## BaCa3Ge4O12 in Pm
DFT (PBEsol) results
mean distance d_avg of the 10 nearest atoms from the Ba site: 2.681 angstrom